Calculated properties

At the r2SCAN meta-GGA level, Co$_3$Ni$_4$Ir (C2/m) shows a Fermi-level density of states of 0.98 per eV per atom.